| crystal | symmetry | theory | Hill shear modulus [GPa] | Young's modulus E in the Hill approximation [GPa] | elastic stiffness coefficient c11 [GPa] | elastic stiffness coefficient c12 [GPa] | elastic stiffness coefficient c44 [GPa] | polycrystalline Poisson's ratio ν (Hill average) |
|---|---|---|---|---|---|---|---|---|
| cubic Cd2Si | Fm-3m, cubic | PET-OMAD-S (machine-learned potential) | 15.06 | 41.90 | 83.53 | 54.61 | 15.47 | 0.391 |